{"formula": "rhombohedral ordered In0.8Al0.2N", "sg": "R3m", "case": "uniaxially strained by -3% along [1-100]", "xc": "DFT-r2SCAN", "energy relative to the unstrained cell [meV/atom]": 6.707, "uniaxial stress, positive in tension [GPa]": -4.761}
{"formula": "monoclinic GeSi2C3", "sg": "Cm", "case": "-1% (001) biaxial strain", "xc": "vdW-DF2", "energy relative to the unstrained cell [meV/atom]": 3.102, "mean in-plane stress, positive in tension [GPa]": -4.120}
{"formula": "monoclinic intermetallic Cu3Sn4", "sg": "C2/m", "case": "+2.25% shear deformation between [100] and [010]", "xc": "PET-OMat-S (machine-learned potential)", "energy relative to the unstrained cell [meV/atom]": 0.653, "shear stress [GPa]": 0.450}
{"formula": "Mg3Zn2O5", "sg": "R-3m", "case": "+1.6% biaxial strain in the (0001) plane, other dimensions held", "xc": "PET-OMAD-S (machine-learned potential)", "energy relative to the unstrained cell [meV/atom]": 5.983, "mean in-plane stress, positive in tension [GPa]": 5.939}
{"formula": "FrLiHgS2", "sg": "I-4m2", "case": "+0.75% shear strain between [110] and [001]", "xc": "DFT-PBEsol", "energy relative to the unstrained cell [meV/atom]": 0.067, "shear stress [GPa]": 0.114}
{"formula": "monoclinic ordered ZnS0.5Se0.25Te0.25", "sg": "Pm", "case": "uniaxially strained by +0.8% along [100]", "xc": "DFT (LDA)", "energy relative to the unstrained cell [meV/atom]": 0.509, "uniaxial stress, positive in tension [GPa]": 0.950}
{"formula": "tetragonal Zn2OS", "sg": "I-42d", "case": "-3.6% equibiaxial strain in (100), other strain components zero", "xc": "MACE-MPA-0 (machine-learned potential)", "energy relative to the unstrained cell [meV/atom]": 25.69, "mean in-plane stress, positive in tension [GPa]": -7.835}
{"formula": "Hf4TiS6Se4", "sg": "P3m1", "case": "+1% uniaxial strain along [1-100], other dimensions held", "xc": "rVV10", "energy relative to the unstrained cell [meV/atom]": 0.799, "uniaxial stress, positive in tension [GPa]": 1.199}